formula; space group; method; birefringence at a wavelength of 589 nm; index of refraction at 589 nm; computed energy of the absorption threshold above the fundamental gap [eV]
UO2F2; #166; an independent-particle absorption spectrum (r2SCAN+rVV10, shifted to HSE06's gap); 0.310; 1.70; 0.43